{"compound": "adsorbate-free Ru(0001)", "system": "C atom (in C3H7Cl2Si; bonded to 2 H, C and Si) of reacted Si(nPr)Cl3 (split into C3H7Cl2Si (on Ru) and Cl (on Ru)), adsorption density 0.99 nm⁻²", "method": "PBEsol ΔSCF on r²SCAN+rVV10 geometries", "remark": "not checked against measurements; other products may be lower", "core-level C 1s binding-energy shift (relative to C bonded to 2 H, C and Si in gaseous Si(nPr)Cl3, after adding the adsorbate-free surface's work function) [eV]": -1.50}
{"compound": "amorphous HfO2 surface at a coverage of 6.7 OH per nm²", "system": "C atom (bonded to 3 F and C; C-F 1.33 to 1.38 Å, C-C 1.51 Å) of intact adsorbed hexafluoroacetylacetone (enol), adsorption density 0.84 nm⁻²", "method": "HSE06 ΔSCF on r²SCAN+rVV10 geometries", "remark": "not checked against measurements; one small patch, and a learned potential made the glass; at best metastable, as a reacted form is lower; a bond of the surface opens; less sure, as electrons probably drifted into a level that the hole pulls down", "C 1s core-electron binding energy shift (ΔCEBE) relative to isolated Hhfac (C attached to 3 F and C, bonds to non-H atoms of 1.32, 1.34, 1.35 and 1.54 Å) [eV]": -1.21}
{"compound": "amorphous SiO2 bearing 4.1 silicon-bound CH3 groups per square nanometer", "system": "C atom (bonded to H, O and 2 C) of intact adsorbed AlMe2(OiPr), adsorption density 0.69 nm⁻²", "method": "HSE06 ΔSCF on r²SCAN+rVV10 geometries", "remark": "not checked against measurements; one small patch, and a learned potential made the glass", "C 1s XPS chemical shift vs. C bonded to H, O and 2 C in gaseous dimethylaluminium isopropoxide [eV]": -0.14}
{"compound": "adsorbate-free Co(0001)", "system": "C atom (in C4H10Ga; bonded to 3 H and C; one of 2 alike) of reacted GaEt3 (split into C4H10Ga (on Co) and C2H5 (on Co)), adsorption density 1.19 nm⁻²", "method": "r²SCAN ΔSCF on r²SCAN+rVV10 geometries", "remark": "not checked against measurements; other products may be lower", "C 1s binding energy plus adsorbate-free surface work function, minus the 1s binding energy of C bonded to 3 H and C in gaseous triethylgallium [eV]": -0.93, "initial-state part of the C 1s shift (relative to C bonded to 3 H and C in gaseous GaEt3, after adding the adsorbate-free surface's work function) [eV]": 0.99, "final-state (screening) part of the C 1s shift (relative to C bonded to 3 H and C in gaseous GaEt3, after adding the adsorbate-free surface's work function) [eV]": -1.92}
{"compound": "bare β-Si3N4(0001)", "system": "C atom (bonded to H and 2 C, and to Si of the surface; C-C 1.55 to 1.57 Å, C-surface Si 1.84 Å) of intact adsorbed aniline, coverage 0.67 per nm²", "method": "PBEsol ΔSCF on r²SCAN+rVV10 geometries", "remark": "not checked against measurements; the surface is metastable, as it has a lower form", "core-level C 1s binding-energy shift (relative to C bonded to H and 2 C in gaseous aniline, 1.39 and 1.39 Å from its heavy neighbours) [eV]": 0.04}
{"compound": "adsorbate-free Mo(110)", "system": "C atom (bonded to H, 2 C and Hf; C-C 1.41 to 1.42 Å, C-Hf 2.53 Å; one of 5 alike) of intact adsorbed HfCp2Me2, adsorption density 0.89 nm⁻²", "method": "PBEsol ΔSCF on r²SCAN+rVV10 geometries", "remark": "not checked against measurements; partly dissociated, with a bond stretched by over 18%; at best metastable, as a reacted form is lower", "core-level C 1s binding-energy shift (relative to C bonded to H, 2 C and Hf in gaseous HfCp2Me2, after adding the adsorbate-free surface's work function) [eV]": -0.50}
{"compound": "bare Rh(111)", "system": "C atom (bonded to 3 H and N) of intact adsorbed MeNH2, coverage 1.01 per nm²", "method": "PBEsol ΔSCF on r²SCAN+rVV10 geometries", "remark": "not checked against measurements", "core-level C 1s binding-energy shift (relative to C bonded to 3 H and N in gaseous MeNH2, after adding the adsorbate-free surface's work function) [eV]": -0.77}
{"compound": "pristine AlN (10-10) facet", "system": "C atom (bonded to 3 H and N; C-N 1.45 Å; one of 2 alike) of intact adsorbed SiH(NMe2)3, adsorption density 1.08 nm⁻²", "method": "r²SCAN ΔSCF on r²SCAN+rVV10 geometries", "remark": "not checked against measurements; at best metastable, as a reacted form is lower", "shift in carbon 1s binding energy from that of carbon bonded to 3 H and N in tris(dimethylamino)silane vapour [eV]": 1.30, "initial-state C 1s CLS (ref.: C bonded to 3 H and N in gas-phase TDMAS, SiH(NMe2)3) [eV]": 2.14, "final-state (screening) part of the C 1s shift (relative to C bonded to 3 H and N in gaseous SiH(NMe2)3) [eV]": -0.84}
{"compound": "clean CoSi2(111) with the surface stacking sequence Si/Co/Si", "system": "C atom (bonded to 3 H and Al; one of 2 alike) of intact adsorbed AlMe2Cl, adsorption density 0.91 nm⁻²", "method": "PBEsol ΔSCF on r²SCAN+rVV10 geometries", "remark": "not checked against measurements; at best metastable, as a reacted form is lower", "C 1s binding energy plus the adsorbate-free surface's work function, minus the 1s binding energy of C bonded to 3 H and Al in gaseous AlMe2Cl [eV]": -2.10}
{"compound": "bare Cu(111)", "system": "C atom (in C8H8O2Ru; bonded to H, 2 C and Ru; one of 4 alike) of reacted tricarbonyl(1,3-cyclohexadiene)ruthenium (split into C8H8O2Ru (on Cu) and CO (on Cu)), coverage 1.14 per nm²", "method": "RPBE ΔSCF on r²SCAN+rVV10 geometries", "remark": "not checked against measurements; other products may be lower", "core-level C 1s binding-energy shift (relative to C bonded to H, 2 C and Ru in gaseous Ru(chd)(CO)3, 1.43, 1.51 and 2.22 Å from its heavy neighbours, after adding the adsorbate-free surface's work function) [eV]": -1.51}
{"compound": "nitrided 4H-SiC(11-20)/SiO2 stack", "system": "C atom (bonded to 3 Si at 1.79 to 1.80 Å; 0.0 Å from the defect's centre; 0.7 Å into the 4H-SiC from the interface) at a C dangling bond (backed by three Si) (charge -1; 0.7 Å into the 4H-SiC from the interface) in a stack", "method": "PBEsol ΔSCF on HSE06 geometries", "remark": "atoms' shifts narrowly missed their lab check; one small model of the interface", "C 1s core-level shift relative to the same atom in the defect-free structure [eV]": -2.29, "initial-state component of the C 1s CLS vs. the same atom in the defect-free cell [eV]": -1.86, "final-state (screening) contribution to the C 1s binding energy shift relative to the same atom in the defect-free structure [eV]": -0.43}
{"compound": "hydroxylated wurtzite ZnO(0001), with 5.6 bridging OH per nm²", "system": "C atom (in C6H18HfN3; bonded to 3 H and N; one of 6 alike) of the adsorbed product of the step O-H* + Hf(NMe2)4 → O-Hf(NMe2)3* + HNMe2, coverage 0.92 per nm²", "method": "PBEsol ΔSCF on r²SCAN+rVV10 geometries", "remark": "not checked against measurements; the slab has an unscreened polarization field; the product may have lower forms", "C 1s ΔBE (ref.: C bound to 3 H and 1 N in gaseous Hf[N(CH3)2]4) [eV]": -1.89}